Calculated properties

PBEsol on HSE06 geometries gives Ge on Ga's site next to a vacancy of Ga in wurtzite GaN in P63mc (charge 0, spin 1, about C1 symmetry, nucleus: Ga with 4 N at 1.92 to 1.95 Å, 1.92 Å from the atom with the most spin, the lower in isotropic coupling's size of 2 such) a ⁶⁹Ga quadrupolar coupling constant CQ of 10.9 MHz and a site spin magnetisation (Voronoi-cell integration) of -0.002 electrons.